Simulation summary

Task: estimate the HSE06 on r2SCAN geometries result for a Zn atom (bonded to 5 O; 3.94 Å from the defect) at an O vacancy (charge 0; the missing O was bonded to 2 In and 1 Zn; nearest metals In at 1.8 Å, In at 1.8 Å, Zn at 2.9 Å, Zn at 3.4 Å and Ga at 3.6 Å) in non-crystalline InGaZnO4 (remark: such values missed their lab check; a learned potential made the glass).
Answer: quadrupole coupling C_Q of ⁶⁷Zn -19.1 MHz